First-principles data

| compound | system | functional | remark | initial-state chemical shift of the O 1s binding energy from its mean in the defect-free film [eV] | ΔE_B(O 1s, initial state) with respect to the same site in the defect-free cell [eV] |
|---|---|---|---|---|---|
| low-density amorphous InGaZnO4 (5.24 g/cm³) | O atom (bonded to 1 Ga and 2 Zn; 3.43 Å from the defect) at interstitial H (charge -1; as a hydroxyl; nearest metals Ga at 2.5 Å, Zn at 2.5 Å, In at 2.7 Å, Zn at 3.0 Å and In at 3.1 Å) | r2SCAN meta-GGA | not checked against measurements; a learned potential made the glass; it may ionize in a larger cell; metals trap two of the electrons, and in HSE06 such forms are almost never as stable as charge +1; includes a lasting rearrangement of the glass; without the cell's charged background, about 0.2 eV higher per unit of positive charge; with the core hole its sign may differ | -0.24 | -0.09 |